Simulation summary

[hybrid DFT (HSE06)] lithium ad-atom on a free-standing InSe sheet one layer thick (remark: depends on the cell's size; not checked against measurements): uncharged-defect formation energy (μ_Li from bulk bcc Li) = -0.14 eV
[r2SCAN+rVV10] P on S's site in free-standing monolayer 1T-ZrS2 (remark: not checked against measurements): formation energy when neutral (from black P and α-S) = 3.04 eV
[r2SCAN+rVV10] Se vacancy filled by CN in a freestanding 2H-WSe2 monolayer (remark: a lower bound, as the guest's own compounds aren't counted; not checked against measurements): formation energy in the neutral charge state in the W-rich limit, with C referenced to graphite and N to gas-phase N2 = 2.41 eV, formation energy in the neutral charge state in the Se-rich limit, with C referenced to graphite and N to gas-phase N2 = 3.22 eV
[rev-vdW-DF2] F_O defect in a free-standing SnO monolayer (remark: not checked against measurements): formation energy when neutral (from F2 gas and O2 gas) = 0.29 eV
[r2SCAN+rVV10] Ir substitutional at the Mo site of freestanding single-layer 2H-MoS2 (remark: a lower bound, as the guest's own compounds aren't counted; not checked against measurements): neutral dopant formation energy in Mo-rich conditions with fcc Ir as the dopant reference = 4.37 eV, neutral dopant formation energy in S-rich conditions with fcc Ir as the dopant reference = 1.60 eV
[hybrid DFT (HSE06)] in-plane V_Se–V_Se complex in freestanding single-layer GaSe (remark: not checked against measurements): neutral defect formation energy relative to bulk Se = 5.74 eV, E_f (q = 0, Ga-rich) = 2.90 eV, E_f (q = 0, Se-rich) = 5.74 eV
[hybrid DFT (HSE06)] Cl on S's site beside a vacancy of S in the same plane in free-standing monolayer 2H-WS2 (remark: a lower bound, as the guest's own compounds aren't counted; not checked against measurements): formation energy in charge state 0, W-rich conditions, with Cl in equilibrium with Cl2 gas = 1.59 eV, formation energy in charge state 0, S-rich conditions, with Cl in equilibrium with Cl2 gas = 4.33 eV
[hybrid DFT (HSE06)] h-BN (monolayer, free-standing), defect: Se_N (remark: depends on the cell's size; a lower bound, as the guest's own compounds aren't counted; not checked against measurements): E^f[D^0] at the B-rich limit, with solid Se as the Se reservoir = 2.99 eV, E^f[D^0] at the N-rich limit, with solid Se as the Se reservoir = 5.66 eV
[r2SCAN+rVV10] Br_S in free-standing monolayer 1T-PtS2 (remark: a lower bound, as the guest's own compounds aren't counted; not checked against measurements): E^f[D^0] at the Pt-rich limit, with solid Br as the Br reservoir = 0.38 eV, E^f[D^0] at the S-rich limit, with solid Br as the Br reservoir = 0.93 eV
[r2SCAN+rVV10] zirconium interstitial embedded in the layer of an unsupported 1T-ZrSe2 monolayer (remark: depends on the cell's size; the same atoms are lower as another defect; not checked against measurements): charge-neutral formation energy, hcp Zr reference = 0.94 eV, E_f (q = 0, Zr-rich) = 0.94 eV, E_f (q = 0, Se-rich) = 5.42 eV
[r2SCAN+rVV10] C substitutional at the Te site of freestanding single-layer 2H-WTe2 (remark: not checked against measurements): formation energy when neutral (from graphite and solid Te) = 2.16 eV
[r2SCAN+rVV10] potassium ad-atom on a free-standing GaS sheet one layer thick (remark: a carrier spreads over the cell; not checked against measurements): uncharged-defect formation energy (μ_K from bulk bcc K) = -0.45 eV
[r2SCAN+rVV10] W on Mo's site in free-standing monolayer 2H-MoTe2 (remark: a lower bound, as the guest's own compounds aren't counted; not checked against measurements): formation energy at q = 0 under molybdenum-rich conditions with body-centered cubic tungsten as the W source = 0.66 eV, formation energy at q = 0 under tellurium-rich conditions with body-centered cubic tungsten as the W source = 0.00 eV
[r2SCAN+rVV10] an adatom of O on free-standing monolayer TiS3 (remark: the same atoms are lower as another defect; not checked against measurements): formation energy of the neutral defect relative to gas-phase O2 = -0.41 eV
[rev-vdW-DF2] Ti_ad on free-standing monolayer PdSe2 (pentagonal) (remark: not checked against measurements): charge-neutral formation energy, hcp Ti reference = -0.30 eV
[hybrid DFT (HSE06)] isolated H adatom on free-standing single-layer antimonene (β phase) (remark: not checked against measurements): formation energy of the neutral defect relative to gas-phase H2 = 1.13 eV
[hybrid DFT (HSE06)] Mo vacancy in freestanding monolayer MoSi2N4 (remark: not checked against measurements): uncharged-defect formation energy (μ_Mo from bulk bcc Mo) = 9.01 eV
[rev-vdW-DF2] chlorine substituting for selenium in a free-standing black-phosphorus-like puckered SnSe monolayer (remark: depends on the cell's size; not checked against measurements): neutral defect formation energy referenced to Cl2 gas and solid Se = -0.13 eV
[r2SCAN+rVV10] S_Sn in free-standing monolayer 1T-SnS2 (remark: not checked against measurements): formation energy when neutral (from α-S and α-Sn) = 3.40 eV, E_f (q = 0, Sn-rich) = 4.09 eV, E_f (q = 0, S-rich) = 2.02 eV
[rev-vdW-DF2] O on Se's site in free-standing monolayer 1T-PtSe2 (remark: a lower bound, as the guest's own compounds aren't counted; not checked against measurements): formation energy in charge state 0, Pt-rich conditions, with O in equilibrium with O2 gas = -0.24 eV, formation energy in charge state 0, Se-rich conditions, with O in equilibrium with O2 gas = 0.20 eV
[rev-vdW-DF2] Se vacancy filled by NO in a freestanding 2H-MoSe2 monolayer (remark: the same atoms are lower as another defect; a lower bound, as the guest's own compounds aren't counted; not checked against measurements): formation energy for q = 0, Mo-rich, with μ_N set by N2 gas and μ_O by O2 gas = -0.13 eV, formation energy for q = 0, Se-rich, with μ_N set by N2 gas and μ_O by O2 gas = 0.79 eV
[r2SCAN+rVV10] free-standing 1T-SnSe2 ML with O2 in place of one Se atom (remark: a lower bound, as the guest's own compounds aren't counted; not checked against measurements): formation energy in charge state 0, Sn-rich conditions, with O in equilibrium with O2 gas = -3.00 eV, formation energy in charge state 0, Se-rich conditions, with O in equilibrium with O2 gas = -2.45 eV
[rev-vdW-DF2] Br on S's site in free-standing monolayer 1T-HfS2 (remark: depends on the cell's size; not checked against measurements): ΔHf for q = 0 with solid Br and α-S as reservoirs = 0.35 eV